Computed values

Q: What does r²SCAN+rVV10 with HSE06 band edges give for an Ag2ZnSnS4(110)/SrS2(100) stack?
A: The VBO (Ag2ZnSnS4 relative to SrS2) is -0.938 eV and the CBO (Ag2ZnSnS4 relative to SrS2) is -1.99 eV.

Q: What does r2SCAN give for antiperovskite Sr3GeO (space group Pnma, no. 62)?
A: The shear modulus G is 36 GPa and the Young's modulus of elasticity is 86 GPa.

Task: estimate the r²SCAN+rVV10 with HSE06 band edges result for a TiSe2(0001)/Nb2O5(001) stack (remark: this method failed a lab check: a barrier's change between two metals on one substrate).
Answer: n-type Schottky barrier height 0.934 eV and p-type Schottky barrier height 3.17 eV

Task: estimate the r²SCAN+rVV10 result for Ru(10-10) with a CoSi(100) overlayer.
Answer: separation work 4.51 J/m^2, shortest interatomic distance across the interface 2.25 Å and ΔΦ (CoSi relative to Ru) -0.215 eV

Task: estimate the r²SCAN+rVV10 with HSE06 band edges result for a Ba5Sb4(001)/NaCl(100) stack, fit 2.
Answer: VBO (Ba5Sb4 relative to NaCl) 4.85 eV and CBO (Ba5Sb4 relative to NaCl) -1.13 eV

Task: estimate the r2SCAN result for Fe2Co3 (space group I4/mmm, no. 139).
Answer: net spin moment 2.27 μB/atom

Task: estimate the r²SCAN+rVV10 with HSE06 band edges result for I-42d CaGeN2(100) on P-3m1 CaMg2N2(10-11).
Answer: VBO (CaGeN2 relative to CaMg2N2) -0.312 eV and CBO (CaGeN2 relative to CaMg2N2) 0.391 eV

Task: estimate the r²SCAN+rVV10 result for Pca21 HfO2(100) on P2/c InTaO4(010).
Answer: separation work 2.56 J/m^2, shortest interatomic distance across the interface 2.14 Å and interface dipole Δ 0.890 eV

Task: estimate the r²SCAN+rVV10 result for P213 CoSi(110) on Cmcm La3TaO7(001).
Answer: shortest interatomic distance across the interface 1.65 Å

Q: What does r²SCAN+rVV10 with HSE06 band edges give for a TeO3(01-12)/TlAlF4(001) stack?
A: The VBO (TeO3 relative to TlAlF4) is -1.01 eV and the CBO (TeO3 relative to TlAlF4) is -3.13 eV.

Task: estimate the r²SCAN+rVV10 with HSE06 band edges result for an YNiBi(110)/GaAs(110) stack.
Answer: VBO (YNiBi relative to GaAs) 0.558 eV and CBO (YNiBi relative to GaAs) -0.528 eV

Q: What does r²SCAN+rVV10 with HSE06 band edges give for Fm-3m Pt(111) on R-3m Ba3As2O8(0001) (remark: this method failed a lab check: a barrier's change between two metals on one substrate)?
A: The n-type Schottky barrier height is 4.00 eV and the p-type Schottky barrier height is 2.27 eV.

Task: estimate the r²SCAN with HSE06 band edges result for the Ga/Cd2SeTe(110) contact (remark: this method failed a lab check: a barrier's change between two contacts on one III–V crystal; this method failed a lab check: a barrier's change between two nitrides or other such compounds on Si or Ge).
Answer: n-type Schottky barrier height -0.0600 eV and p-type Schottky barrier height 1.16 eV

Task: estimate the r²SCAN+rVV10 result for SrS(100) with a NaHoS2(10-14) overlayer.
Answer: separation work 0.427 J/m^2, shortest interatomic distance across the interface 2.88 Å and interface dipole Δ 0.269 eV

Q: What does r²SCAN+rVV10 with HSE06 band edges give for an Al(111)/BiF3(100) stack (remark: this method failed a lab check: a barrier's change between two metals on one substrate)?
A: The p-type Schottky barrier height is 4.40 eV.

Task: estimate the r²SCAN+rVV10 result for Pm-3m Ni3Si(100) on Fm-3m TiN(100).
Answer: separation work 2.94 J/m^2, shortest interatomic distance across the interface 1.97 Å and ΔΦ (Ni3Si relative to TiN) 2.23 eV